Computed values

CuMnF6 (P-1), element: Li
functional: r2SCAN+U
mean binding energy of Li in the voids: 4.68 eV per atom
mean voltage on filling with Li: 4.68 V
swelling on filling with Li: 11.4 %
Li atoms taken up per formula unit: 1
energy above rivals once filled with Li: 38 meV per atom

CeOs5B4 (P2/m)
functional: r²SCAN
density: 15.25 g/cm³
energy above competing phases: 149 meV/atom
cohesive energy: 7.21 eV/atom
states at Fermi level: 0.41 per eV per atom

NaBaN (P-1)
functional: r2SCAN+rVV10
magnetic moment: 0.00 μB/atom

Ra2TeF2 (I4/mmm, #139)
functional: r2SCANh
magnetic moment: 0.00 μB/atom

ReS2Br8 (C2/m, #12)
functional: r2SCAN+rVV10
formation energy: -0.13 eV/atom

Rb2SnF6 (rubidium hexafluorostannate(IV)) (P-3m1, #164)
functional: r2SCAN0
magnetic moment: 0.00 μB/atom

rubidium silver iron fluoride (Rb2AgFeF6) (Fm-3m, #225)
functional: GGA-PBE
largest atomic moment: 3.88 μB
magnetisation: 0.00 T
lead of parallel spins over the best other order: -14 meV per magnetic atom

cesium gadolinium sulfide (Cs5GdS4) (I222, #23)
functional: GGA-PBE
magnetic moment: 0.70 μB/atom